Computed values

* zirconium oxide ZrO2 [Ccce], Nb incorporated on the Zr sublattice, biaxial ε∥ = +1.5% on (110), doping level 1/8: DFT-PBE cell length a 5.070 angstrom, unit-cell edge length b 5.200 angstrom, cell length c 5.359 angstrom, average bond length at the dopant site (4 nearest neighbors) 2.020 angstrom, lattice volume change on a per-atom basis -0.374 %
* ordered Sc0.5Al0.5N [P4/mmm]: DFT-PBEsol cell length a 3.033 angstrom, cell length c 4.310 angstrom, ρ_calc 4.185 g/cm³, mean nearest-neighbor separation 2.145 angstrom, mean separation ⟨d⟩ between aluminum and its 6 closest neighbors 2.148 angstrom
* ordered MgSn0.25Si0.75N2 [C2]: DFT-PBE cell length a 6.646 angstrom, unit-cell edge length b 8.403 angstrom, cell length c 6.655 angstrom
* PtSSe [C2/m]: PBE+D3(BJ) cell length a 11.53 angstrom, unit-cell edge length b 3.669 angstrom, cell length c 6.349 angstrom, ∠(a, c) of the conventional cell 122.8 deg